Simulation summary

r2SCAN run on lithium lead osmium oxide Li₂PbOs₂O₇ [I4/mmm] finished: maximum local magnetic moment = 1.02 μB, magnetization = 0.00 T, energy of the lowest non-ferromagnetic order relative to the ferromagnetic state = -288 meV per magnetic atom
r2SCAN+U run on FePt3O6 [Cmmm] finished: maximum local magnetic moment = 3.54 μB, magnetization = 0.00 T, energy of the lowest non-ferromagnetic order relative to the ferromagnetic state = -4.4 meV per magnetic atom
r2SCAN+U run on rubidium manganese chloride Rb₂MnCl₄ [I4/mmm] finished: maximum local magnetic moment = 4.47 μB, magnetization = 0.00 T, energy of the lowest non-ferromagnetic order relative to the ferromagnetic state = -29 meV per magnetic atom; vs observed: ordered moment 4.4 μB (tetragonal, for Mn, 4.2 K)
r2SCAN run on strontium iron nitride SrFe₂N₃ [Cmc2₁] finished: maximum local magnetic moment = 2.64 μB, magnetization = 0.00 T, abs(P(EF)) = 0.0 %, energy of the lowest non-ferromagnetic order relative to the ferromagnetic state = -355.8 meV per magnetic atom